DFT results

compound & system & theory & remark & ⁷¹Ga quadrupolar coupling constant C_Q [MHz] \\
\hline
amorphous InGaZnO$_{4}$ & Ga atom (bonded to 4 O; to 5 O without the defect; 2.29 Å from the defect) at an O vacancy (charge +2; the missing O was bonded to 1 In, 1 Ga and 1 Zn; nearest metals In at 2.1 Å, Ga at 2.3 Å, Zn at 2.4 Å, In at 3.0 Å and In at 3.4 Å) & LAK on r²SCAN geometries & such values missed their lab check; a learned potential made the glass & 26.7 \\